First-principles data

When an uncharged 180° domain wall in an NbOI2-type monolayer of NbOFCl (F above, Cl below) (started between two pairs of chains, two walls per 2 cells) is calculated with GGA-PBEsol (remark: not checked against measurements; the wall may be at a saddle, and functionals differ widely), the wall energy (negative if stripes are preferred) is -0.27 meV/Å and the peak polar displacement between the walls as a share of the uniform layer's is 1.03.